{"compound": "chalcopyrite BeSiAs2(110) surface", "space_group": "I-42d", "method": "r2SCAN+rVV10", "ionisation energy [eV]": 5.45}
{"compound": "P63/mmc Ti(0001) on P-4m2 AlInAs2(112) [zincblende (110)], fit 3", "method": "r2SCAN+rVV10", "remark": "this method failed a lab check: work of separation", "work of separation W_sep [J/m2]": 2.72}
{"compound": "Ir3Mg gate electrode on amorphous ZrO2", "method": "DFT (r2SCAN)", "remark": "a learned potential made the glass; this method failed a lab check: effective work function on HfO₂", "effective work function [eV]": 4.13}
{"compound": "Sc3Hf on amorphous ZrO2", "method": "DFT (r2SCAN)", "remark": "a learned potential made the glass; this method failed a lab check: effective work function on HfO₂", "effective work function [eV]": 3.62}
{"compound": "tetragonal LaCuOSe (100) with an orthorhombic Sr2In2O5 (100) overlayer", "method": "r2SCAN+rVV10 with HSE06 band edges", "valence band offset (Sr2In2O5 relative to LaCuOSe) [eV]": -0.912, "conduction band offset (Sr2In2O5 relative to LaCuOSe) [eV]": -1.24}
{"compound": "Hf5GaSn3", "space_group": "P63/mcm", "method": "DFT (r2SCAN)", "D_calc [g/cc]": 11.78, "formation energy ΔE_cp relative to the most competing phases [meV per atom]": -57, "cohesive energy of the solid [eV atom⁻¹]": 5.47, "electronic DOS g(E_F) [per eV per atom]": 0.53}
{"compound": "Pb0.5Ba0.5ZrO3/PbHfO3 heterostructure, pseudomorphic on Pb0.5Ba0.5ZrO3(001)", "method": "a dielectric-dependent hybrid+SOC", "valence band offset (Pb0.5Ba0.5ZrO3 relative to PbHfO3) [eV]": -0.284, "calculated energy gap of Pb0.5Ba0.5ZrO3 [eV]": 4.39, "calculated energy gap of PbHfO3 [eV]": 3.01}
{"compound": "cubic LaBi (100) covered by cubic Fe (100)", "method": "r2SCAN+rVV10", "work of separation W_sep [J/m2]": 1.43, "shortest interatomic distance across the interface [angstrom]": 2.73, "work function of Fe minus that of LaBi [eV]": -0.0297}